First-principles data

When Ru incorporated on the Sn sublattice in rutile stannic oxide (charge +1, spin 3/2, about D2h symmetry, nucleus: O with 1 Ru at 1.98 Å and 2 Sn at 2.11 Å, 1.98 Å from the atom with the most spin, mean of 2 alike) is calculated with DD-PBE0 on HSE06 geometries, the isotropic ¹⁷O hyperfine coupling a is -1.66 MHz, the axial ¹⁷O hyperfine coupling b (A∥ = a + 2b) is -4.02 MHz, the quadrupole coupling eQVzz/h of ¹⁷O is 6.45 MHz and the net spin on the atom (in its Voronoi cell) is 0.092 electrons.
When a shorted capacitor of polar (Pca21) ZrO2 (001) between W(110) electrodes (8 cation planes thick, bcc W strained to fit the film, abrupt single-domain model, polarization counted from cubic fluorite, with 1/2 O removed and 1/2 N added for each outermost cation at its top interface, polarized away from the top interface) is calculated with LDA on r2SCAN+rVV10 geometries (remark: not checked against measurements; includes any change in the interface's reconstruction), the energy change from the stoichiometric interface (relative to O2 and N2 at 0 K, uncorrected) is 1.92 eV per O replaced.
When substitutional N on an O site near the amorphous HfO₂/amorphous InGa₃Zn₂O₈ interface (mixed Ga/In coordination (2 Ga, 1 In), 2.3 Å inside a-InGa₃Zn₂O₈ from interface 1) is calculated with hybrid DFT (HSE06) (remark: one site in one model), the net spin moment (charge state +1) is 0.00 μB, the length of the N atom's shortest bond, to O (charge state +1) is 1.479 Å and the intrinsic atomic orbital (IAO) charge of the N atom (charge state +1) is -0.65 e.
We ran ωB97M-V//ωB97X-D3(BJ) on the gas-phase dissociation Sb(OH)(OiPr)2⁻ → Sb(OiPr)2 + OH⁻ (remark: not checked against measurements) and found that its dissociation energy at 0 K is 2.49 eV.
We ran DFT (r2SCAN) on an O atom (bonded to 2 Ga and 1 Zn; 3.14 Å from the defect) at an O vacancy holding one H (charge -1; as H on metal; the missing O was bonded to 2 Ga and 1 Zn; nearest metals Ga at 1.6 Å, Zn at 1.8 Å, Ga at 3.1 Å, Zn at 3.4 Å and Ga at 3.5 Å) in Ga-Zn-O in the amorphous phase (Ga:Zn at. ratio 2:1) (remark: such values missed their lab check; a learned potential made the glass; metals trap two of the electrons) and found that its quadrupole coupling C_Q of ¹⁷O is 4.68 MHz and its field-gradient asymmetry η is 0.65.
We ran HSE06 on r2SCAN geometries on an added Sb atom in a-AlN (midgap Fermi level) (remark: not checked against measurements; a learned potential made the glass) and found that its most stable charge state is 1 e.
We ran TASK on S replacing O near the interface of amorphous HfO₂ on a single MoS₂ layer (1.4 Å from interface 2 in a-HfO₂, coordinated by 3 Hf) (remark: one site in one model; a metastable level in HSE06; the glass itself may hold the carrier; includes a wider rearrangement of the stack; the same calculation in HSE06 missed its lab check) and found that its transition level above valence band of monolayer MoS2 (+1/0) is 0.61 eV.
When the band of the symmetric C-H stretch of CH3 bonded to N (2 modes per cell) at the reacting site before the step O-H* + (O)2Hf(C5H5)(NMe2)* → (O)3Hf(C5H5)* + HNMe2 (earlier: HfCp(NMe2)3 binds at O-H and loses NMe2 as HNMe2, then the grafted group loses NMe2 as HNMe2 to another O-H) on SiO₂ (amorphous, surface OH: 4.1 nm⁻²) (cell area 1.5 nm²) is calculated with DFT (PBEsol) (remark: such values missed their lab check in r2SCAN+rVV10; one small patch, and a learned potential made the glass), the harmonic wavenumber (intensity-weighted mean) is 2886 cm-1.
When Re_Ta substitutional defect in amorphous Ir₄₅Ta₅₅ (average over sites) is calculated with RPBE on r2SCAN geometries (remark: not checked against measurements; a learned potential made the glass; only 2 sites gave a value; sites were chosen for an easy hop of the host's atom), the binding energy to a neighbouring Ta vacancy (positive if they attract) is -0.81 eV and the barrier to hop into a neighbouring Ta vacancy is 0.98 eV.
When the gas-phase dissociation Ni(OH)(dmap) → Ni(OH) + dmap (dmap: 1-dimethylamino-2-propoxo) is calculated with PBE0-D3(BJ)//ωB97X-D3(BJ) (remark: not checked against measurements), the bond dissociation energy at 0 K is 4.32 eV.
We ran HISS on interstitial O near the a-HfO₂/a-SiO₂ interface (5.0 Å into amorphous SiO₂ from interface 1, bonded to 1 O + 1 Si at charge 0 and to 2 Si at charge -2) (remark: one site in one model; the same calculation in HSE06 missed its lab check) and found that its transition level above valence band of amorphous HfO2 (0/-2) is 4.15 eV.
We ran PBEsol on rescaled r2SCAN geometries on a free-standing wire, 1.97 nm across and running along [111], of tantalum metal (Im-3m) (48 atoms per period) and found that its largest atomic magnetic moment is 0.00 μB.
We ran DFT (r2SCAN) on a Zn atom (bonded to 4 O; 2.54 Å from the defect) at interstitial H (charge -1; as a hydroxyl; nearest metals Ga at 2.5 Å, Zn at 2.5 Å, In at 3.0 Å, In at 3.0 Å and Ga at 3.0 Å) in amorphous In-Ga-Zn oxide (In:Ga:Zn = 1:3:6) (remark: not checked against measurements; a learned potential made the glass; it may ionize in a larger cell; metals trap two of the electrons, and in HSE06 such forms are almost never as stable as charge +1; without the cell's charged background, about 0.2 eV higher per unit of positive charge; with the core hole its sign may differ) and found that its initial-state Zn 1s binding-energy shift (relative to its element's mean in the defect-free film) is 0.06 eV and its initial-state Zn 1s binding-energy shift (relative to the same atom without the defect) is -0.20 eV.
We ran harmonic transition-state theory on optB88-vdW//rev-vdW-DF2 on the reaction ZrF₂* → ZrF* + F* on Al-terminated D023-ZrAl₃(110) (remark: the same calculation in rev-vdW-DF2 missed its lab check on barriers; the saddle has no imaginary mode on a rigid slab) and found that its log10 of the forward rate constant in s⁻¹ (200 °C) is 3.7, its log10 of the forward rate constant in s⁻¹ (300 °C) is 5.3, its log10 of the forward rate constant in s⁻¹ (400 °C) is 6.4 and its log10 of the backward rate constant in s⁻¹ (300 °C, per site at unit coverages) is 6.6.
When the transition state of the gas-phase abstraction Cu(iPr-amd) + O → Cu(CH3CH(CH3)NC(CH2)NCH(CH3)CH3) + OH (triplet path; iPr-amd: N,N'-diisopropylacetamidinate) is calculated with ωB97X-D3(BJ), the magnitude of the imaginary frequency is 2049 cm-1, the Cu-O distance (additional bond between the two reactants) is 1.82 Å, the Cu-O Mayer bond order (additional bond between the two reactants) is 0.89, the total Hirshfeld charge on the first reactant's atoms is 0.43 e and the net spin population on the first reactant's atoms is 1.36.
We ran rev-vdW-DF2 on cobalt replacing one host atom in the outermost plane of the ruthenium (10-10) surface (remark: this method missed its lab check on pure metals; its moment differs between functionals, so its structure may too; reference state: its moment differs between functionals, so its structure may too; reference state: a lower magnetic state may have been missed) and found that its segregation energy (from the like site 4.6 Å deep, negative if this site is favored) is -0.44 eV.
We ran r2SCAN with a full core hole on an O atom (of a hydroxyl; neighbours Zn at 2.01 Å (which has 4 O), Zn at 2.03 Å (4 O), Zn at 2.07 Å (4 O); H at 0.968 Å; 0.97 Å from the defect) at interstitial H (charge +1; as a hydroxyl; nearest metals Zn at 2.3 Å, Zn at 2.5 Å, Zn at 2.5 Å, Zn at 2.6 Å and Zn at 2.7 Å) in Ga-Zn-O in the amorphous phase (Ga:Zn at. ratio 1:5) (1 eV line broadening, absolute energy scale set by the measured peak of ZnO) (remark: not checked against measurements; a learned potential made the glass) and found that its peak cross-section of the O K-edge absorption (1st of 3 peaks) is 1.32 Mb, its peak cross-section of the O K-edge absorption (2nd of 3 peaks) is 1.18 Mb and its peak cross-section of the O K-edge absorption (3rd of 3 peaks) is 0.94 Mb.
When the second transition state in the aqueous cleavage of the Si-N bond of Si(NH2)2-NH in the ring Si(NH2)2NH(SiH2NH) (a cluster model of silicon nitride) by water (helped by H3PO4) (3 further explicit waters, etchant at 1 mol/L, associative path; at this point: H transfer) is calculated with B3LYP-D4/C-PCM, the Si-N distance (bond to the leaving group) is 1.852 Å and the magnitude of the imaginary frequency is 321 cm-1.
When the reaction Ta-O + H2S → Ta-SH + H-O of one molecule with one Ta-O bond in amorphous Ta2O5 (at one 1.94 Å bond picked for a low product, with the attacked Ta bonded to 6 O, and the leaving O to 2 Ta at an angle of 133° to the bond) is calculated with r2SCAN on r2SCAN+rVV10 geometries (remark: the same calculation in r2SCAN+rVV10 missed its lab check on reaction energies; a learned potential made the glass; other bonds change too; the search is unsure in glasses with a metal; the attacked bond doesn't fully break), the reaction energy (from the free gas and the empty glass, negative if favourable) is 0.32 eV.
We ran PBEsol on rescaled r2SCAN geometries on the interstitial-interstitial H–N complex in rhodium metal (Fm-3m) (pair at 2.80 Å in a cell of 108 lattice sites, bridged by 2 host atoms, 6 Rh in the first shell of H, 6 in that of N) (remark: not checked against measurements) and found that its binding energy (positive if they attract) is -0.036 eV.
When the ligand transfer F* + Si(CH3)4 → CH3* + SiF(CH3)3, which hands CH3 to the added Zr atom (originally bonded to 6 F) on β-ZrF4(100) with one added ZrF4 unit (1.54 nm² cell) is calculated with transition-state theory on HSE06-D3(BJ)//r2SCAN+rVV10 (remark: r2SCAN+rVV10 missed its lab check on barriers; a lower path may exist), the log10 of the rate constant of crossing the barrier in s⁻¹ (from the adsorbed state, 150 °C) is -6.7, the log10 of the rate constant of crossing the barrier in s⁻¹ (from the adsorbed state, 250 °C) is -3.2 and the log10 of the rate constant of crossing the barrier in s⁻¹ (from the adsorbed state, 350 °C) is -0.9.
When outward diffusion of B at the Mo/Si-terminated tetragonal MoSi2(110) surface (1.9 B atoms/nm², from its most stable site up to 2.15 Å deep to that on the surface) is calculated with rev-vdW-DF2 (remark: not checked against measurements; metastable, as a structure with a displaced host atom lies lower; the highest saddle may be that of a move along the surface; the saddle leads to a state with a displaced host atom), the overall barrier (without zero-point energy) is 0.23 eV, the zero-point correction to the barrier is -0.02 eV and the rate prefactor (300 °C) is 9.9e+12 s⁻¹.
We ran optB88-vdW//rev-vdW-DF2 on SiH3CH3 adsorbed on Ru/Si-terminated CsCl-type RuSi(110) precovered with 2.1 tmm per nm² (0.97 nm² cell, tmm: trimethylenemethane) (remark: the same calculation in rev-vdW-DF2 missed its lab check on clean surfaces; it may split as it lands) and found that its adsorption energy (negative if bound) is -1.37 eV and its change in adsorption energy from the clean surface (positive if weaker) is 0.09 eV.
When Ge on Al's site next to Ti on Al's site in wurtzite AlN (P63mc) (charge +1, spin 1/2, about Cs symmetry, nucleus: Ti with 4 N at 1.95 to 2.11 Å, part of the defect and with the most spin) is calculated with hybrid DFT (HSE06) (remark: transition-metal guests' couplings missed their lab check; much of the isotropic part may be the PAW potential's error; the orbital term is left out, and may be large), the principal ⁴⁷Ti hyperfine value (smallest in size) is 14.6 MHz, the principal ⁴⁷Ti hyperfine value (middle in size) is 29.3 MHz, the principal ⁴⁷Ti hyperfine value (largest in size) is 68.6 MHz and the core-polarization part of the isotropic ⁴⁷Ti hyperfine coupling is 54.7 MHz.